amorphous mixed oxide of indium, gallium and zinc in the atomic proportions 2:3:1, O atom (bonded to 1 In, 1 Ga and 1 Zn; to 2 In, 1 Ga and 1 Zn without the defect; 3.46 Å from the defect) at an O vacancy (charge +2; the missing O was bonded to 3 In and 1 Ga; nearest metals In at 2.4 Å, In at 2.4 Å, In at 2.5 Å, Ga at 2.6 Å and Ga at 2.6 Å)
functional: HSE06 on r²SCAN geometries
remark: such values missed their lab check; a learned potential made the glass; includes a lasting rearrangement of the glass
quadrupole coupling C_Q of ¹⁷O: -4.91 MHz

WO2Cl2 adsorbed on Si-terminated tetragonal WSi2(112) precovered with 5.6 I per nm², 1.24 nm² cell
functional: RPBE//rev-vdW-DF2
remark: may include a further rebuilding of the surface; a rough estimate, and no saddle; the path's top lies elsewhere
energy to press the molecule through the layer, relative to the gas: 3.08 eV

silicon vacancy close to the interface between a SiO2 overlayer and 4H-SiC(11-20), 3.8 Å into the 4H-SiC from interface 1, at a site bonded to 4 C
functional: TASK
remark: one site in one model; the same calculation in HSE06 missed its lab check
transition level above valence band of 4H-SiC (-1/-2): 2.00 eV
transition level above valence band of 4H-SiC (-2/-3): 2.55 eV

hexagonal (wurtzite) ZnO(10-10), starting from the bare surface, with 2 F in place of O at 6.0 per nm², recoil ejection of ZnF from the surface, kick along the outward normal to the group ZnF as a whole with ligands that it shared with its neighbours, which has 1 Zn-O, 2 Zn-F and 1 F-Zn bonds to the surface and whose Zn lies 0.75 Å below the highest atom, 1.34 nm² cell at 0 K
functional: PBEsol on r²SCAN geometries
remark: not checked against measurements
frozen-atom removal energy (to take neutral ZnF far away with every atom frozen): 8.02 eV

C (Fd-3m), Cd on C's site, charge 0, spin 1, about C3v symmetry
functional: r²SCAN on HSE06 geometries
net spin on all the C atoms: 1.79 electrons
net spin on all the Cd atoms: 0.21 electrons

amorphous SiO2 surface carrying 4.1 × 10¹⁴ OH/cm², band of the bend of OH bonded to Si (the higher in wavenumber of 2 such; one mode per cell) at the reacting site after the step O-H* + O-Hf(OH)3* → (O)2Hf(OH)2* + H2O (earlier: HfCl4 binds at O-H and loses Cl as HCl, then H2O replaces the grafted group's Cl with OH, releasing HCl (three times)), 1.5 nm² cell
functional: r²SCAN+rVV10
remark: not checked against measurements; one small patch, and a learned potential made the glass; the product may have lower forms
infrared intensity (per cell, field normal to the surface): 6.1 km/mol

clean m-HfO2(-111), I atom (in I3Ti; bonded to Ti, and to 2 Hf of the surface) of reacted TiI4 (split into I3Ti (on Hf and O) and I (on Hf)), coverage 0.76 per nm²
functional: r²SCAN ΔSCF on r²SCAN+rVV10 geometries
remark: its lab check passed, but had no case like this; other products may be lower
core-level I 3d5/2 binding energy (from the vacuum level of the adsorbate-free surface, calibrated to one measured line): 624.77 eV

trigonal yttrium oxyfluoride, nitrogen at the oxygen position (N_O)
functional: r²SCAN with HSE06 band edges
remark: an unsure finite-size correction; the host's gap may be too narrow; this method missed its lab check
transition level above valence band (+4/+2): 1.50 eV
transition level below conduction band (+4/+2): 5.14 eV

COOH adsorbed on Ir(211) with a precoverage of 1.8 CH2CHCH2 nm⁻², 1.09 nm² cell
functional: rev-vdW-DF2
shortest bond from adsorbate O to surface Ir: 2.12 Å
shortest bond from adsorbate C to surface Ir: 1.98 Å
longest O-C bond length within the adsorbate: 1.35 Å
O-H bond length within the adsorbate: 0.98 Å

amorphous mixed oxide of indium, gallium and zinc in the atomic proportions 3:1:1, O atom (neighbours In at 2.12 Å (which has 5 O), In at 2.15 Å (5 O), In at 2.18 Å (6 O), In at 2.36 Å (6 O)), defect-free, quenched sample 5, 1 eV broadening, energy scale calibrated to ZnO's measured peak
functional: LAK with a full core hole on r²SCAN geometries
remark: not checked against measurements; a learned potential made the glass
peak cross-section of the O K-edge absorption (1st of 3 peaks): 1.13 Mb
peak cross-section of the O K-edge absorption (2nd of 3 peaks): 0.69 Mb
peak cross-section of the O K-edge absorption (3rd of 3 peaks): 0.37 Mb

adsorbed I on PF3-precovered (2.9 nm⁻²) Ni-terminated δ-Ni2Si(100) (cell axes ordered b < a < c), 1.05 nm² cell
functional: optB88-vdW//rev-vdW-DF2
remark: the same calculation in rev-vdW-DF2 missed its lab check on clean surfaces
adsorption energy (negative if bound): -2.90 eV
change in adsorption energy from the clean surface (positive if weaker): 0.17 eV

bare tetragonal SrTiO3(001), TiO2-ended, ordered monolayer of the alcohol C18H38O (R-OH → RO* + H*, R = octadecyl, H* on a surface anion), 4.95 molecules per nm², 3 per cell
functional: BEEF-vdW on rev-vdW-DF2 geometries
remark: this kind of calculation missed its lab check; such changes were mostly too negative; protons moved, so the layer isn't quite the equation's product
change in work function on coating (the step in the vacuum level, with no band bending): -0.86 eV

wurtzite gallium nitride (P63mc), manganese at the gallium position neighboring boron at the gallium position (Mn_Ga–B_Ga), charge 0, C1 symmetry, local vibrational mode: the highest of 9
functional: RPBE at r²SCAN's lattice
remark: may lie within the host's longitudinal optical band
harmonic wavenumber: 779 cm-1

Ga3AlP4 (P-43m), interstitial B, an ordered alloy
functional: r²SCAN
remark: the spin is unsure; a lower state may be missing
unpaired electrons (charge +3): 0.0
unpaired electrons (charge +1): 0.0
unpaired electrons (charge 0): 1
unpaired electrons (charge -1): 0.0
local moment on the B atom (charge 0, in its PAW sphere): 0.26 μB

a-Ga-Zn-O (cation ratio Ga:Zn = 1:2), O atom (bonded to 1 Ga and 2 Zn; 1.72 Å from the defect) at interstitial H (charge -1; as a hydroxyl; nearest metals Ga at 2.4 Å, Ga at 2.5 Å, Zn at 2.8 Å, Ga at 2.8 Å and Zn at 3.3 Å)
functional: LAK on r²SCAN geometries
remark: such values missed their lab check; a learned potential made the glass; it may ionize in a larger cell; metals trap two of the electrons, and in HSE06 such forms are almost never as stable as charge +1; includes a lasting rearrangement of the glass; the sign means little, as η is near 1
quadrupole coupling C_Q of ¹⁷O: -2.62 MHz

amorphous mixed oxide of indium, gallium and zinc in the atomic proportions 1:3:2, O atom (neighbours Ga at 1.83 Å (which has 4 O), Zn at 1.97 Å (4 O), In at 2.08 Å (4 O)), defect-free, quenched sample 7, 1 eV broadening, energy scale calibrated to ZnO's measured peak
functional: r²SCAN with a full core hole
remark: such values missed their lab check; a learned potential made the glass
onset of the O K-edge absorption (where the cross-section reaches 0.25 Mb): 532.15 eV
centroid of the O K-edge absorption (over 528 to 548 eV): 538.40 eV
peak energy of the O K-edge absorption (1st of 3 peaks): 533.7 eV
peak energy of the O K-edge absorption (2nd of 3 peaks): 536.6 eV
peak energy of the O K-edge absorption (3rd of 3 peaks): 545.3 eV

a-In-Ga-O (cation ratio In:Ga = 1:1), O atom (bonded to 4 In at 2.11 to 2.33 Å), defect-free, quenched sample 8
functional: LAK on r²SCAN geometries
remark: such values missed their lab check; a learned potential made the glass
quadrupole coupling C_Q of ¹⁷O: -1.51 MHz

sapphire (aluminum oxide), native oxygen interstitial neighboring gallium at the aluminum position (O_i–Ga_Al), in its lowest form at each charge
functional: HSE06
remark: not checked against measurements
lowest principal value of the elastic dipole (positive if it expands the crystal) (charge 0): 13.2 eV
middle principal value of the elastic dipole (positive if it expands the crystal) (charge 0): 16.0 eV
highest principal value of the elastic dipole (positive if it expands the crystal) (charge 0): 22.6 eV

bixbyite indium(III) oxide, cadmium at the indium position (Cd_In), on the In site with 6 O neighbours at a mean 2.19 Å, net spin 1 μB at charge 0 and 0 μB at charge -1
functional: r²SCAN
remark: the host also self-traps holes; from an extrapolated curve; such barriers missed their lab check, and real ones can be far lower
classical capture barrier from the configuration-coordinate curves (hole capture at charge -1): 0.01 eV
Marcus capture barrier (hole capture at charge -1): 0.00 eV

bare AlN(10-10), etch step (*F)(*NH)AlF2 → the surface without it + AlF3(g) (AlF3 leaving; once the site has reacted with 3 HF), 0.93 nm² cell
functional: r²SCAN+rVV10
remark: the initial surface has a lower form
zero-point correction to the reaction energy (to the separated products): -0.07 eV

amorphous Nb2O5, reaction Nb-O + H2 → Nb-H + H-O of one molecule with one Nb-O bond, at one 1.89 Å bond picked as typical, with the attacked Nb bonded to 7 O, and the leaving O to 2 Nb at an angle of 139° to the bond, in the product
functional: r²SCAN+rVV10
remark: a learned potential made the glass; other bonds change too; reducing the cations instead may be far more favourable; the attacked bond doesn't fully break
Bader charge of the attacked Nb: 2.64 e
Bader charge of the leaving O: -1.26 e
Bader charge of the molecule's attacking H: -0.22 e
Bader charge of the transferred H: 0.65 e

AlF3 (aluminium fluoride), F knock-on, α-AlF3 structure, bonded to 2 Al, 176-atom cell at 0 K, kicked along [0.76 0.24 -1 0.91], 28° from pointing at a bonded neighbour, on a line that passes 0.7 Å from the F atom 5.0 Å ahead
functional: r²SCAN molecular dynamics
farthest excursion of the struck atom (after a recoil of 35.7 eV): 2.69 Å
farthest excursion of the struck atom (after a recoil of 42.8 eV): 4.09 Å
farthest excursion of the struck atom (after a recoil of 46.9 eV): 4.45 Å
farthest excursion of the struck atom (after a recoil of 51.4 eV): 4.41 Å

CoSi2 (cobalt disilicide) (Fm-3m), cleavage along a (111) plane doped with F at Si sites, fluorite-type structure, 2.05 F per nm² or 1 per 4 primitive cells of the plane, neutral cell, cut between atomic planes 1.53 Å apart, with Si outermost on both sides
functional: PBEsol on rescaled r²SCAN geometries
remark: not checked against measurements
change in the rigid work of separation per F atom (from the pure crystal's): -1.62 eV
peak traction (in rigid separation, estimated at r2SCAN's peak opening): 25.3 GPa
relative change in the peak traction (from the pure crystal's, estimated at r2SCAN's peak opening): -13.2 %

amorphous-phase TiSi2O6, reaction Si-O + NH3 → Si-NH2 + H-O of one molecule with one Si-O bond, at one 1.64 Å bond picked for a low transition state, with the attacked Si bonded to 4 O, and the leaving O to 1 Si and 1 Ti at an angle of 140° to the bond
functional: r²SCAN+rVV10
remark: barely checked against measurements; a learned potential made the glass; probably about 0.2 eV too low, to judge by coupled cluster on molecules; the search is unsure in glasses with a metal
transition-state energy (relative to the free gas and the empty glass): -0.18 eV

Ge (Fd-3m) with Mg on 1.56% of the Ge sites (6.8×10²⁰ cm⁻³), periodic array of neutral dopants, at the undoped r2SCAN lattice, no spin-orbit coupling, conduction band edge taken at L
functional: r²SCAN
remark: not checked against measurements
Fermi level below the valence band edge (undoped host with as many holes in jellium): 0.491 eV

HF-induced Si–N bond scission at the SiF2-NH unit of the silicon nitride model ring SiF2NH(SiH2NH)3 in water, 3 further explicit waters, etchant at 1 mol/L, associative path
functional: ωB97M-V/SMD//B3LYP-D4
remark: this method missed its lab check; ωB97M-V's Si-N barriers are far below those from measured etch rates
Gibbs energy barrier at 25 °C (largest rise from the reactants or any minimum reached first): 39.3 kJ/mol
log10 of the Eyring rate per bond in s⁻¹ (25 °C, 1 mol/L of etchant): 5.9

chlorine substituting for oxygen in amorphous InGaZnO4, at an O site originally bonded to Zn at 1.91 Å, In at 2.16 Å, In at 2.16 Å, In at 2.29 Å
functional: HSE06 (relaxed in HSE06)
remark: a learned potential made the glass; not checked against measurements; one site in one model
Fermi level, counted upwards from the conduction band minimum, at which the ion takes two electrons and parts into a neutral O vacancy and a distant ion (charge +1): 0.44 eV

NbB2 (P6/mmm), interstitial Re
functional: RPBE on r²SCAN geometries
remark: not checked against measurements; it pushes an atom of B off its site
solution energy (against bulk Re): 8.36 eV

the reaction Al(N(CH3)2)I2* → AlI2* + N(CH3)2* on Al/Cu-terminated η2-CuAl(001) (axes b < c < a)
functional: rev-vdW-DF2
remark: this method puts whole depositions too far uphill
reaction energy (each species adsorbed separately): 0.45 eV

rutile titanium dioxide, cobalt at the titanium position (Co_Ti), charge 0, spin 1/2, about C1 symmetry, nucleus: O with 1 Co at 1.91 Å and 2 Ti at 1.93 to 2.00 Å, 1.91 Å from the atom with the most spin
functional: HSE06
remark: a lower, rearranged state exists
isotropic ¹⁷O hyperfine coupling a: 1.05 MHz
axial ¹⁷O hyperfine coupling b (A∥ = a + 2b): -8.21 MHz
quadrupole coupling eQVzz/h of ¹⁷O: -5.33 MHz
field-gradient asymmetry η: 0.24
net spin on the atom (in its Voronoi cell): 0.007 electrons
net p spin on the atom (in its PAW sphere): 0.004 electrons

InGaZnO4:Ti (R3m) at a doping concentration of 4.9×10²⁰ cm⁻³ (4% of Zn replaced), crystal with Ga and Zn in separate layers, periodic array of neutral dopants, at the undoped r2SCAN lattice, no spin-orbit coupling
functional: LAK on r²SCAN geometries
remark: not checked against measurements
number of free electrons per dopant: 2

amorphous Ga-Zn oxide (Ga:Zn = 2:1), O vacancy holding one H (charge 0; as H on metal; the missing O was bonded to 2 Ga and 2 Zn; nearest metals Ga at 1.8 Å, Ga at 2.0 Å, Zn at 2.1 Å, Zn at 2.7 Å and Zn at 2.8 Å)
functional: LAK on r²SCAN geometries
remark: not checked against measurements; a learned potential made the glass; this form is never the stable one in HSE06
standard deviation of the whole ESR pattern from In, Ga and H hyperfine splittings: 123.5 mT
standard deviation of the whole ESR pattern from In, Ga and H hyperfine splittings (without the nucleus that adds most): 10.3 mT
participation ratio of the spin (as a share of a cell of about 170 atoms): 0.028